| compound | symmetry | system | measured | theory | remark | result |
|---|---|---|---|---|---|---|
| LaYScAlO6 | R3 | -0.5% uniaxial strain along [11-20] | - | r2SCAN+rVV10 | doubtful | reciprocal of the direction-averaged inverse hole effective mass 1.822 m_e |
| D03 Fe3Al | - | - | ordered moment 1.46 μB (D03, for Fe, 298 K, A site, neutron diffraction) | optB88-vdW | - | mean density of states in a window of roughly ±0.2 eV centred on EF 0.879 states/eV per atom; mean Fermi velocity ⟨vF⟩ 2.476 10⁵ m/s; near-EF spin polarization -44.62 %; maximum local spin moment 2.306 μB |
| chromium indium phosphide (Cr6InP) | Pm-3 | on the lattice of Cr6AlP | - | HSEsol | - | mean density of states in a window of roughly ±0.2 eV centred on EF 0.501 states/eV per atom; shear modulus (VRH average) 143.9 GPa; Hill-averaged Young's modulus 376.1 GPa; C11 529.3 GPa; C12 222.7 GPa; C44 137.9 GPa |
| Ta-Mo-Ni-Al compound TaMoNiAl | F-43m | - | - | rMS-RPBEl | - | mean atomic volume 15 A^3/atom |
| copper cobalt iridium telluride (Cu4Co3IrTe8) | R-3m | - | - | SevenNet-l3i5 (machine-learned potential) | - | min. optical phonon freq. at Γ (imag. as negative) -66.77 cm^-1 |
| Sc6Al2O | Fm-3m | - | - | DFT (LDA) | - | mean atomic volume 18 A^3/atom |
| Pd2NiSi4 | R-3m | - | - | r2SCAN+rVV10 | - | mean density of states in a window of roughly ±0.2 eV centred on EF 0.320 states/eV per atom |
| SnGe3C | Imm2 | - | - | DFT-r2SCAN | - | ΔEf 0.4 eV atom⁻¹ |